First-principles data

Al2PAs (P-4m2), under +1.5% shear between [001] and [110] / HSE06 / calculated lowest direct band-gap energy E_dir 2.223 eV
Li2TaNbO6 (R-3), -3% strain applied along the [11-20] axis / PBEsol / volume 10 A^3/atom
Sr2TiHfO6 (P4mm) / MACE-MPA-0 (machine-learned potential) (remark: without LO-TO splitting) / highest phonon wavenumber at q = 0 (without LO–TO splitting) 789 1/cm
Cu6GaGe (Pmm2) / PET-OMAD-S (machine-learned potential) / G_Hill 46.44 GPa / polycrystalline Young's modulus (Hill) 124.5 GPa / ν (Hill average) 0.340 / polycrystalline longitudinal elastic wave velocity vl 4.617 km/s / transverse elastic wave velocity in the polycrystal 2.273 km/s / Debye temperature from elastic constants 331.1 K